Simulation summary

compound & method & remark & result \\
\hline
film of Ni3Sn4(001) on AlGaAs2(001) [zincblende (100)] & r2SCAN+rVV10 with HSE06 band edges & this method failed a lab check: a barrier's change between two metals on one substrate & electron injection barrier 1.12 eV; hole injection barrier 0.63 eV \\
Zr/N-terminated diamond(111) contact & r2SCAN with HSE06 band edges & this method failed its lab check & electron injection barrier 3.80 eV; hole injection barrier 1.50 eV \\
ZrSi2 on Si(001), with segregated Er & r2SCAN with HSE06 band edges & this method failed its lab check; 4f levels left out & electron injection barrier 0.36 eV; hole injection barrier 0.76 eV \\
Fm-3m LaMg3(111) on R-3c Al2O3(01-12) & r2SCAN+rVV10 with HSE06 band edges & this method failed a lab check: a barrier's change between two metals on one substrate & electron injection barrier 2.99 eV; hole injection barrier 5.20 eV \\
ZrNi3 on AlN(0001) & r2SCAN with HSE06 band edges & this method failed its lab check & electron injection barrier 2.99 eV; hole injection barrier 2.62 eV \\
film of TiAlN2(001) [rock salt (100)] on cubic CdSe(110) & r2SCAN+rVV10 with HSE06 band edges & this method failed a lab check: a barrier's change between two metals on one substrate & electron injection barrier -0.27 eV; hole injection barrier 1.66 eV \\
Pnma Ni2Si(001) on C2/m BaBiO3(111) & r2SCAN+rVV10 with HSE06 band edges & this method failed a lab check: a barrier's change between two metals on one substrate & electron injection barrier 0.06 eV; hole injection barrier 0.53 eV \\
Zn(0001)/B-type pentoxide-type Ta2O5(111) & r2SCAN+rVV10 with HSE06 band edges & - & electron injection barrier 0.88 eV \\